At the r2SCAN meta-GGA level, the (202̄1) grain boundary of Ru interstitially co-doped with S at site 1 and O at site 3 shows an excess volume ΔV/A of 0.841 Å and a specific grain boundary resistance of 0.897 fΩ m².